First-principles data

According to TASK, interstitial O near the a-Al2O3/a-InGa3Zn2O8 interface (interface 1, 2.2 Å into a-InGa3Zn2O8, bonds to 1 Al + 1 In + 1 Zn (q = +2) and to 2 Al + 1 Ga + 1 Zn (q = -2)) (remark: one site in one model; one charge is only metastable; the glass itself may hold the carrier; the defect moves or rebonds away from this site; not converged with the cell's size; its depth differs with its charge; the same calculation in HSE06 missed its lab check) has a transition level above valence band of amorphous InGa3Zn2O8 (-1/-2) of -0.10 eV.